DFT results

Compound; Symmetry; System; Theory; Average volume per atom [Å³/atom]
Cu2AuIn2; P3m1; biaxially strained by -1% in the (10-10) plane; PET-OMAD-S (machine-learned potential); 17
TeBr2; P42/mnm; at p = 4 GPa; r2SCAN+D4; 34